Simulation summary

## HfMoWC2 [R3m]
LDA results
near-Fermi-level density of states (DOS, window half-width ≈ 0.2 eV): 0.676 states/eV per atom

## Ge2Sn5C [Pmm2]
LDA results
near-Fermi-level density of states (DOS, window half-width ≈ 0.2 eV): 0.198 states/eV per atom

## Ti2WB6 [R-3m]
rMS-RPBEl results
near-Fermi-level density of states (DOS, window half-width ≈ 0.2 eV): 0.261 states/eV per atom

## Pt2AgIn [P4/mmm]
r2SCAN results
near-Fermi-level density of states (DOS, window half-width ≈ 0.2 eV): 0.239 states/eV per atom
mean magnitude of the group velocity on the Fermi surface: 6.263 10⁵ m/s